Computed values

TaWCrN3 (space group P3m1) by r2SCAN (remark: doubtful) => spin polarization near the Fermi level 10.42 %
CoZnO2 (space group R-3m), started as C2/m by PBEsol (remark: doubtful) => spin polarization near the Fermi level -99.73 %